With r²SCAN, we obtain for Ca1 Ge1 Ru1 (P4/nmm, tetragonal) a magnetic moment per atom of 0.00 μ_B/atom.
With r²SCAN, we obtain for Cu1 Ge12 P3 Si16 (P1, triclinic) a magnetic moment per atom of 0.00 μ_B/atom.
With r²SCAN, we obtain for Hf2 K1 Na3 O6 (P63/mcm, hexagonal) a magnetic moment per atom of 0.00 μ_B/atom.
Calculations on NaCl-type yttrium monoantimonide with r2SCAN+rVV10 yield a magnetic moment per atom of 0.00 μ_B/atom.